DFT results

Cs2Ti2TeSe3 (space group P1) by SevenNet-0 (machine-learned potential) -> volume per atom 39.0 A^3/atom
inverse spinel Mg2O4Ti (space group No. 74), neutral magnesium monovacancy (4-fold site), 28-atom cell by r2SCANh -> calculated largest gap near EF 1.821 eV, calculated HOMO-LUMO energy gap ΔEHL 0.000 eV, M_tot per cell 2 μB, maximum local spin moment 0.510 μB
(11-20)-oriented hexagonal CoMoRu4 surface (space group No. 187), 6.7 Å film by GGA-PBEsol -> surface energy γ 3.33 J/m^2
triclinic CuWO4 (space group P-1), Sc substituting for Cu, 1 in 4 by r²SCAN (remark: not the ground state) -> substitution energy E_sub -7.67 eV
(100)-oriented orthorhombic ordered In0.6Al0.4Sb surface (space group No. 44), 6.8 Å film by HSE -> calculated bandgap energy 0.68 eV
monoclinic Ga5GeHf6Ta4 (space group No. 12), close pair by PET-OMat-S (machine-learned potential) -> defect pairing energy (negative when pairing is favourable) -0.007 eV
monoclinic ordered La4AlSbSe1.5S0.5 (space group No. 12) by MACE-MPA-0 (machine-learned potential) -> VRH shear modulus G 25.10 GPa, Young's modulus E in the Hill approximation 65.24 GPa, E_mix (ref. La4AlSbSe2 and La4AlSbS2, both P2/m) 1.884 meV per atom, ν (Hill average) 0.300, polycrystalline P-wave velocity 3.945 km/s, polycrystalline transverse sound velocity 2.110 km/s
chalcopyrite P2SiZn (space group No. 122) by r²SCAN -> formation energy from the elements -0.40 eV/atom; vs observed: formation enthalpy -123.9 kJ/mol, or -0.321 eV/atom
cubic Au3Se4Ta (space group No. 215) by LDA -> calculated HOMO-LUMO energy gap ΔEHL 0.164 eV
monoclinic BaCd2Cs2Te4 (space group No. 12) by r²SCAN -> calculated smallest direct gap 1.875 eV
orthorhombic P2Sc3 (space group No. 62), arsenic substitutional on phosphorus (8-fold site), 6.25% As by r2SCAN+D3(BJ)+SOC -> mean density of states in a window of roughly ±0.4 eV centred on EF 0.679 states/eV per atom
monoclinic Al6AsGa2N4Sb3 (space group No. 8) by PET-OMat-S (machine-learned potential) -> formation energy from the elements -0.36 eV/atom
orthorhombic CSiV3 (space group No. 63) by HISS -> mean density of states in a window of roughly ±0.4 eV centred on EF 0.378 states/eV per atom
Ag2HgGeSe2Te2 (space group Fmm2), (110) surface, 15.3 Å film by GAM (remark: doubtful: it includes the strain energy of another functional's geometry) -> surface energy γ 0.17 J/m^2
(010)-oriented orthorhombic MgO4Os surface (space group No. 65), 13.0 Å film by r²SCAN -> surface energy γ 0.84 J/m^2
(010)-oriented monoclinic K2PbSeTe surface (space group No. 11), 6.8 Å film by r²SCAN -> calculated smallest direct gap 2.249 eV
cubic Al4Co8ScZr3 (space group No. 221) by MACE-MPA-0 (machine-learned potential) -> formation energy from the elements -0.45 eV/atom
MgZr3Pd12 (space group P4/mmm), neutral Pd vacancy (site 2 of 5), 32-atom cell by GGA-PBEsol -> mean density of states in a window of roughly ±0.4 eV centred on EF 0.397 states/eV per atom
monoclinic C6Ti5Zr (space group No. 12) by HSE -> mean density of states in a window of roughly ±0.4 eV centred on EF 0.104 states/eV per atom
orthorhombic Cu2SiTe3 (space group No. 43), germanium substitutional on silicon, 1 in 4 by sX-LDA -> calculated largest gap near EF 0.359 eV, calculated HOMO-LUMO energy gap ΔEHL 0.359 eV
(10-11)-oriented rhombohedral Au2Sn3 surface (space group No. 167), 11.7 Å film by HISS (remark: doubtful: it includes the strain energy of another functional's geometry) -> surface energy γ 0.49 J/m^2
scheelite-type EuMoO4 by GGA-PBEsol -> magnetization M 1.17 μ_B/atom
rhombohedral BeS3SeZn3 (space group No. 160) by GGA-PBEsol -> me* 0.23 m0
WMo2S6 (space group Cm) by rVV10 -> mh* (harmonic average over directions) 0.831 m0
orthorhombic Fe2LaNP (space group No. 63), selenium substitutional on phosphorus, 1 in 6 by GGA-PBEsol (remark: doubtful) -> mean density of states in a window of roughly ±0.4 eV centred on EF 0.765 states/eV per atom, spin polarisation near the Fermi level -0.78 %, maximum local spin moment 1.324 μB
cubic RuZn6 (space group No. 225) by PBEsol+DMFT -> calculated bandgap energy 0.00 eV
trigonal ordered CdS0.125Se0.875 (space group No. 156), neutral selenium monovacancy (site 1 of 7), 48-atom cell, from the pure elements by GGA-PBEsol -> defect formation energy 2.71 eV
HfSn3S4Se4 (space group P3m1), neutral Se vacancy (site 1 of 4), 36-atom cell, from the pure elements by HSE06+D3(BJ) (remark: doubtful: it includes the strain energy of another functional's geometry) -> defect formation energy 1.72 eV
tetragonal AgInY4 (space group No. 123), platinum substitutional on silver, 1 in 4 by PET-OMat-S (machine-learned potential) -> substitution energy E_sub -1.68 eV
monoclinic C4NbTa3Ti (space group No. 8) by r²SCAN -> mean density of states in a window of roughly ±0.4 eV centred on EF 0.387 states/eV per atom, E_mix (ref. TiNb4C4 and TiTa4C4, both I4/m) -1.553 meV per atom
monoclinic ordered KTa0.5Nb0.5O3 (space group No. 8), titanium substitutional on niobium, 1 in 4 by HSE (remark: doubtful) -> M_tot per cell 1 μB
Hf2TiCrC4 (space group C2/m) by r²SCAN -> magnetization M 0.23 μ_B/atom